Computed values

reaction (CH3)2NNH2* → N(CH3)2* + NH2* on Ru(0001) precovered with 3.1 Me-amd per nm², 1.59 nm² cell, Me-amd: N,N'-dimethylacetamidinate
functional: rev-vdW-DF2
remark: the barrier may be too high, as the path starts above the reactants' lowest state
TS bond distance of the cleaving N–N bond: 1.86 Å
transition-state imaginary-mode wavenumber with immobile slab atoms, sign dropped: 410 1/cm
net QTAIM charge on the adsorbate in the transition state: -0.15 e
ΔE_ZPE‡ for the forward reaction: -0.04 eV